Simulation summary

bare (0001)-oriented β-Si3N4 surface, C atom (bonded to 3 H and Si; one of 3 alike) of intact adsorbed SiMe4, at a coverage of 0.67/nm² / HSE06 ΔSCF on r²SCAN+rVV10 geometries (remark: not checked against measurements; the surface is metastable, as it has a lower form; at best metastable, as a reacted form is lower) / core-level C 1s binding-energy shift (relative to C bonded to 3 H and Si in gaseous SiMe4): 0.46 eV
hydroxylated anatase TiO2(001) surface (4.7 terminal OH/nm²), C atom (in C7H18NSi, which has no bond to the surface; bonded to 3 H and Si; C-Si 1.86 Å) of reacted trimethyl(pyrrolidino)silane (turned into C7H18NSi (with H from the slab, with no bond to the surface)), at a coverage of 0.78/nm² / r²SCAN ΔSCF on r²SCAN+rVV10 geometries (remark: not checked against measurements; the real surface's full reconstruction is left out; other products may be lower) / core-level C 1s binding-energy shift (relative to C bonded to 3 H and Si in gaseous SiMe3(NC4H8)): 1.46 eV / initial-state part of the C 1s shift (relative to C bonded to 3 H and Si in gaseous SiMe3(NC4H8)): 2.21 eV / final-state (screening) part of the C 1s shift (relative to C bonded to 3 H and Si in gaseous SiMe3(NC4H8)): -0.75 eV